[r2SCAN] AlCV2 (P63/mmc), Na_Al defect (remark: not checked against measurements): solution energy of Na relative to bulk Na and bulk Al = 3.16 eV
[rev-vdW-DF2 on r²SCAN+rVV10 geometries] amorphous Hf2Si2O5N2, one H2 molecule, at one cell's lowest site, centred 2.58 Å from the nearest atom of the undisturbed glass, closest contact H to O 2.39 Å (remark: not checked against measurements; a learned potential made the glass): dissolution energy (referenced to the free gas, negative if favorable) = 0.03 eV